First-principles data

- HfSiO4 (space group I41/amd), Rh on Si's site: HSE06 q_max (stable charge states) 2 e, lowest stable defect charge state -5 e
- MgZn7Se8 (space group F-43m), Pt on Mg's site, an ordered alloy: DD-RSH-CAM q_max (stable charge states) 1 e